formula, space group, system, functional, result, expt.
AlGe5Bi2, P1, -, r2SCAN+rVV10, heat of formation 0.06 eV/atom, -
Ti4C, Cmmm, -, r²SCAN, volume per atom 15.1 A^3/atom, -
V2SiO4, Fddd, (111) surface, r²SCAN, E_vac − E_VBM 3.32 eV, -
MoAgAsS, Pmn21, -, AFQMC on cohesion (with the RPA's size correction), E_coh (AFQMC) 4.29 eV/atom; ratio of the correlation contribution to the total cohesive energy 82 %, -
BaW2P2Se2, Pmm2, -, r2SCAN+rVV10, ρ 7.63 g cm⁻³; signed distance to the hull of all other phases (positive above) 268 meV per atom; atomisation energy per atom 5.27 eV/atom, -
NiSnSb2S6, P21, -, r2SCAN+rVV10, computed Eg (direct) 1.11 eV, -
YScO3, R-3, -, r²SCAN, magnetization M 0.00 Bohr magnetons per atom, -
Mn2Fe5GaN8, Cm, (112) surface, r²SCAN, surface energy σ 1.56 J/m^2, -
GaHfSbO6, P21/c, -, r2SCAN+rVV10, heat of formation -2.51 eV/atom, -
Ba2Sr2MnFeWSbO12, P42, -, HSE06, average altermagnetic spin splitting (HSE06) 0.200 eV, -
HfSnSe3, R3m, -, rev-vdW-DF2, ρ 6.64 g cm⁻³; signed distance to the hull of all other phases (positive above) 52 meV per atom, -
Al4GeC2, P3, -, r²SCAN, volume per atom 14.1 A^3/atom, -
aluminum oxide iodide (AlOI), Pca21, -, diffusion Monte Carlo on cohesion (with LDA's fixed nodes), DMC cohesive energy 4.72 eV/atom, -
tricalcium dinitride (Ca3N2), R32, -, r²SCAN, shear modulus G 28 GPa; E 75 GPa, -
VCo4H5, I4/m, -, PBEsol, shear modulus G 134 GPa; E 340 GPa, -
B5C36N5, P3m1, -, r²SCAN, computed bandgap 0.00 eV, -
MgInSiN3, P21, -, r²SCAN, heat of formation -0.89 eV/atom, -
RuRhInSb4, P21/c, -, r2SCAN+rVV10, heat of formation -0.33 eV/atom, -
YAl(BO3)2, P63/m, -, r²SCAN, ρ 3.97 g cm⁻³; signed distance to the hull of all other phases (positive above) 23 meV per atom; atomisation energy per atom 6.87 eV/atom, -
tungsten(IV) oxide (WO2), P21/m, nonmagnetic calculation, r²SCAN, heat of formation -1.85 eV/atom, WO2 (P21/c): formation enthalpy = -589.9 kJ/mol (298 K)
K3AlGe2Ta4O17, C2/m, -, r²SCAN, magnetization M 0.00 Bohr magnetons per atom, -
hafnium titanate (HfTiO4), P21/c, -, r2SCAN+U, ρ 7.42 g cm⁻³, HfTiO4 (Pbcn): density = 7.21 g/cm³
Co5Ni, P-3m1, (10-10) surface, r²SCAN, surface energy σ 2.61 J/m^2, -
Ni5AlP, P4/mmm, -, the RPA on formation and cohesion (on r2SCAN's orbitals), cohesive energy E_coh from ACFDT-RPA 4.43 eV/atom; formation energy in the random phase approximation -0.45 eV/atom, -